Simulation summary

According to PBE, SiH2 [Cmcm, orthorhombic] has a formation energy of 0.03 eV/atom. According to PBE, Sn2Nb3Ti3 [C2221, orthorhombic] has a bulk modulus of 138 GPa.